DFT results

When KFe(HPO3)2 (P63mc) is calculated with r2SCAN+U and HSE06, the piezoelectric stress coefficient e_33 maximized over crystal orientation is 0.37 C/m², the maximum d_33 over all directions is 8.8 pC/N, the highest piezoelectric d constant for shear deformation is 15.9 pC/N, the magnitude of the hydrostatic piezoelectric coefficient d_h is 7.4 pC/N, the largest longitudinal piezoelectric voltage constant is 160 mV m/N and the max. thickness-mode k² is 5.6 %.
We ran r2SCAN+rVV10 and r2SCAN on ordered Sn0.75Ge0.25S (Pm) and found that its piezoelectric stress coefficient e_33 maximized over crystal orientation is 0.50 C/m², its maximum d_33 over all directions is 11.1 pC/N, its highest piezoelectric d constant for shear deformation is 18.4 pC/N, its magnitude of the hydrostatic piezoelectric coefficient d_h is 10.4 pC/N, its largest longitudinal piezoelectric voltage constant is 56.7 mV m/N and its max. thickness-mode k² is 1.9 %.
We ran r2SCAN+rVV10 and r2SCAN on BaB2Se4 (Cc) and found that its piezoelectric stress coefficient e_33 maximized over crystal orientation is 0.41 C/m², its maximum d_33 over all directions is 24.3 pC/N, its highest piezoelectric d constant for shear deformation is 33.0 pC/N, its magnitude of the hydrostatic piezoelectric coefficient d_h is 7.5 pC/N, its largest longitudinal piezoelectric voltage constant is 260 mV m/N and its max. thickness-mode k² is 5.8 %.
When Ag2BiAlS4 (Pmn21) is calculated with r²SCAN, the piezoelectric stress coefficient e_33 maximized over crystal orientation is 0.51 C/m², the maximum d_33 over all directions is 11.7 pC/N, the highest piezoelectric d constant for shear deformation is 26.7 pC/N, the magnitude of the hydrostatic piezoelectric coefficient d_h is 2.8 pC/N, the largest longitudinal piezoelectric voltage constant is 128 mV m/N and the max. thickness-mode k² is 4.0 %.
We ran r²SCAN on CaZn3O4 (Cm) and found that its piezoelectric stress coefficient e_33 maximized over crystal orientation is 1.24 C/m², its maximum d_33 over all directions is 26.0 pC/N, its highest piezoelectric d constant for shear deformation is 52.2 pC/N, its magnitude of the hydrostatic piezoelectric coefficient d_h is 1.3 pC/N, its largest longitudinal piezoelectric voltage constant is 206 mV m/N and its max. thickness-mode k² is 10.7 %.
When AuAlCr4S8 (F-43m) is calculated with r2SCAN and HSE06, the piezoelectric stress coefficient e_33 maximized over crystal orientation is 0.10 C/m², the maximum d_33 over all directions is 1.1 pC/N, the highest piezoelectric d constant for shear deformation is 2.0 pC/N, the magnitude of the hydrostatic piezoelectric coefficient d_h is 0.0 pC/N, the largest longitudinal piezoelectric voltage constant is 12.0 mV m/N and the max. thickness-mode k² is 0.1 %.
When PtTiO4 (I41md) is calculated with r²SCAN, the piezoelectric stress coefficient e_33 maximized over crystal orientation is 0.49 C/m², the maximum d_33 over all directions is 1.3 pC/N, the highest piezoelectric d constant for shear deformation is 2.8 pC/N, the magnitude of the hydrostatic piezoelectric coefficient d_h is 0.8 pC/N, the largest longitudinal piezoelectric voltage constant is 5.6 mV m/N and the max. thickness-mode k² is 0.2 %.
We ran r2SCAN+U and HSE06 on CrNbO4 (I41md) and found that its piezoelectric stress coefficient e_33 maximized over crystal orientation is 1.18 C/m², its maximum d_33 over all directions is 5.0 pC/N, its highest piezoelectric d constant for shear deformation is 12.8 pC/N, its magnitude of the hydrostatic piezoelectric coefficient d_h is 0.1 pC/N, its largest longitudinal piezoelectric voltage constant is 13.2 mV m/N and its max. thickness-mode k² is 1.0 %.
We ran r2SCAN+rVV10 and r2SCAN on lead diformate (P212121) and found that its piezoelectric stress coefficient e_33 maximized over crystal orientation is 0.13 C/m², its maximum d_33 over all directions is 3.7 pC/N, its highest piezoelectric d constant for shear deformation is 18.4 pC/N, its magnitude of the hydrostatic piezoelectric coefficient d_h is 0.0 pC/N, its largest longitudinal piezoelectric voltage constant is 27.6 mV m/N and its max. thickness-mode k² is 0.2 %.
When Pb9TiO11 (P4) is calculated with r2SCAN+rVV10 and r2SCAN, the piezoelectric stress coefficient e_33 maximized over crystal orientation is 0.09 C/m², the highest piezoelectric d constant for shear deformation is 2.9 pC/N, the max. thickness-mode k² is 0.2 %, the peak electromechanical coupling k² of the shear thickness mode is 0.1 %, the largest effective e_31 of a substrate-clamped film is 0.02 C/m² and the maximum energy harvesting figure of merit is 0.01 GPa.
We ran r2SCAN+U and HSE06 on Sc2Ti4O9 (Cc) and found that its piezoelectric stress coefficient e_33 maximized over crystal orientation is 0.49 C/m², its maximum d_33 over all directions is 2.1 pC/N, its highest piezoelectric d constant for shear deformation is 4.9 pC/N, its magnitude of the hydrostatic piezoelectric coefficient d_h is 1.1 pC/N, its largest longitudinal piezoelectric voltage constant is 12.7 mV m/N and its max. thickness-mode k² is 0.5 %.
We ran r2SCAN+rVV10 and r2SCAN on ordered Hg0.25Cd0.75S (P-43m) and found that its piezoelectric stress coefficient e_33 maximized over crystal orientation is 0.50 C/m², its maximum d_33 over all directions is 10.6 pC/N, its highest piezoelectric d constant for shear deformation is 18.4 pC/N, its magnitude of the hydrostatic piezoelectric coefficient d_h is 0.0 pC/N, its largest longitudinal piezoelectric voltage constant is 97.5 mV m/N and its max. thickness-mode k² is 2.5 %.